amorphous In-Ga-Zn oxide (In:Ga:Zn = 5:1:3), O atom (bonded to 2 In, 1 Ga and 1 Zn at 1.90 to 2.30 Å), defect-free, quenched sample 3 by HSE06 on r²SCAN geometries (remark: such values missed their lab check; a learned potential made the glass) -> C_Q(¹⁷O) 2.11 MHz
O interstitial near the amorphous HfO2/amorphous In3GaZn2O8 interface, 5.8 Å into the amorphous In3GaZn2O8 from interface 2, bonded to 1 O at charge +2, bonded to 1 Ga + 2 In + 1 Zn at charge -2 by HSE (remark: one site in one model; the defect moves or rebonds away from this site) -> net spin moment, q = +2 2 μB, O–O bond length, the shortest bond of the O atom, in charge state +2 1.191 angstrom, q_IAO(O), charge state +2 0.05 e, Hirshfeld spin moment of the O atom carrying the most spin, charge state +2 0.96 μB